Simulation summary

Q: What does HSE06 give for Fe1 Pd2 Rh1 (P4/mmm, No. 123)?
A: The net magnetic moment is 1.32 μB/atom.

Q: What does PBEsol give for Co1 Pd1 (Pmma, No. 51) (-3% (001) biaxial strain)?
A: The lattice constant a is 4.096 Å, the lattice constant b is 2.557 Å, the lattice constant c is 4.694 Å, the density is 11.17 g/cm³, the mean distance to the nearest neighbour is 2.520 Å and the shortest distance from Co to its first shell of neighbours is 2.486 Å.

Task: estimate the AM05 result for Fe1 Mo1 Se6 Sr2 (Fm$\bar{3}$m, No. 225).
Answer: volume 24.0 Å³/atom

Q: What does vdW-DF3-opt1 give for HfNiC2 (P4/nmm)?
A: The density of states within about 0.2 eV of the Fermi level is 0.271 states/eV per atom.

Task: estimate the PBEsol+SOC result for S7 Te1 V1 W3 (P3m1, No. 156).
Answer: density of states within about 0.4 eV of the Fermi level 0.191 states/eV per atom, largest spin moment on one atom 0.700 μB and largest orbital moment on one atom, in size 0.003 μB

Task: estimate the rMS-RPBEl result for Ta3 W2 (I4/mmm, No. 139).
Answer: formation energy -0.08 eV/atom

Q: What does rVV10 give for CH3SiNO (Pnma)?
A: The formation energy is -0.38 eV/atom.

Q: What does r2SCAN give for Hg1 Mn1 Se1 Te1 (P$\bar{4}$m2, No. 115) (remark: not the ground state)?
A: The largest spin moment on one atom is 4.438 μB.

Task: estimate the r2SCAN result for Fe11Si (Cmmm) (at 6 GPa).
Answer: lattice constant a 3.987 Å, lattice constant b 11.99 Å, lattice constant c 5.616 Å, density 7.946 g/cm³, mean distance to the nearest neighbour 2.432 Å and shortest distance from Fe to its first shell of neighbours 2.426 Å

Task: estimate the AM05 result for Bi3 Cd4 Cs1 (P4/mmm, No. 123) (uniaxial [110] strain of -1.2%).
Answer: calculated band gap 0.00 eV

Task: estimate the HSE06 result for UNi2In (Fm-3m) (+2.4% biaxial strain in the (001) plane).
Answer: calculated band gap 0.00 eV
Measurements on unstrained UNi2In (MnCu2Al type, Fm-3m) find a band gap of 0 eV (a metal, no gap).

Q: What does PBEsol give for S1 Se3 Si1 Sn2 (Cc, No. 9)?
A: The formation energy is -0.41 eV/atom.

Q: What does TM give for C1 S14 (R$\bar{3}$m, No. 166) (P = 0.5 GPa)?
A: The hole mass (harmonic mean over directions) is 2.837 m_e.

Task: estimate the PBEsol result for Cl6 Li1 Na2 Ti1 (P$\bar{3}$m1, No. 164).
Answer: calculated band gap 0.00 eV

Q: What does PBEsol give for Ni5 Zn1 (Cmmm, No. 65) (uniaxial [100] strain of -3%)?
A: The calculated band gap is 0.00 eV.

Task: estimate the evGW@r2SCAN result for AgGaP2Se6 (P-31c).
Answer: calculated band gap 1.76 eV
In the lab, AgGaP2Se6 (β, trigonal) shows a band gap of 1.91 eV.

Q: What does AM05 give for Co1 Ni6 Pt1 Si8 (Pm, No. 6)?
A: The density of states within about 0.4 eV of the Fermi level is 0.275 states/eV per atom.

Task: estimate the LDA result for PbZnTe2 (R3m) (-1% biaxial strain in the (0001) plane).
Answer: mean electron effective mass 0.27 m_e

Task: estimate the vdW-DF-cx result for Hf2 S10 Sn1 Ti2 (C2/m, No. 12).
Answer: calculated smallest direct gap 0.645 eV

Q: What does PBEsol give for Hf1 O8 Sn3 (C222, No. 21)?
A: The mean electron effective mass is 0.32 m_e.

Task: estimate the LDA result for Pt8Li (I4/mmm).
Answer: calculated band gap 0.00 eV

Q: What does SCAN give for HgLi2AcBi2 (P-3m1)?
A: The volume is 26.7 Å³/atom.

Q: What does r2SCAN give for Ag2CdSiSe2Te2 (Fmm2)?
A: The volume is 28.6 Å³/atom.

Q: What does r2SCAN+D3(BJ) give for nitronium nitrate (N2O5) (P63/mmc) (remark: doubtful)?
A: The hole mass (harmonic mean over directions) is 3.193 m_e.